Simulation summary

formula, case, functional, hydrogen–hydrogen bond length in the adsorbate [Å]
H2 adsorbed on Si-terminated NiSi2(111) precovered with 7.8 H per nm², 1.15 nm² cell, rev-vdW-DF2, 0.75